At the ωB97M-V/SMD//B3LYP-D4 level, transition state 3 in the aqueous-phase Ga–Sb scission of the GaSb model cluster GaCl2(H2O)-SbH2 by HCl (3 further explicit waters, etchant at 1 mol/L, its parts already together, a path on which the metal first binds the new group; at this point: Ga-Sb breaks) (remark: the vibrations don't confirm a saddle) shows a Ga-Sb WBO (bond to leaving group) of 0.31 and a leaving Sb atom charge (IAO) of 0.46 e.